* Na2V5O10 (P1): r2SCAN+U cell volume per atom 12.3 A^3/atom
* Be₄OF₆ (No. 31): r2SCAN+rVV10 cell volume per atom 9.9 A^3/atom
* ZnTh₃P₂N₈ (No. 147): DFT-r2SCAN cell volume per atom 12.4 A^3/atom
* YCo₃NiCu (No. 187): DFT-r2SCAN cell volume per atom 13.7 A^3/atom
* YMn2B2 (I4/mmm): DFT-r2SCAN cell volume per atom 12.4 A^3/atom
* LiIrO3 (C2/m): DFT-r2SCAN cell volume per atom 11.5 A^3/atom
* PdVS₂ (No. 194): DFT-r2SCAN cell volume per atom 15.9 A^3/atom
* Hf₂TaBe₃ (No. 194): DFT-r2SCAN cell volume per atom 14.6 A^3/atom
* La2Lu2Hf3O12 (P-1): DFT-PBE cell volume per atom 14.0 A^3/atom
* FeAl₄(PO₄)₅ (No. 2): r2SCAN+rVV10 cell volume per atom 13.8 A^3/atom
* BaBr₂·2H₂O (No. 15): DFT-r2SCAN cell volume per atom 16.0 A^3/atom
* ZnBe₃Se₄ (No. 121): r2SCAN+rVV10 cell volume per atom 18.3 A^3/atom